Computed values

compound	space group	system	functional	hydrogen interstitial migration energy along the most favorable pathway (HSE06) [eV]
scheelite-type SrMoO4	I4_1/a, no. 88	ion: H, by: interstitial, directions: 1	a search for hops corrected in HSE06 (with a learned potential, which alone relaxed some or all structures)	0.346
olivine-type NaHoGeO4	-	ion: H, by: interstitial, directions: 1	a search for hops corrected in HSE06 (with a learned potential, which alone relaxed some or all structures)	0.37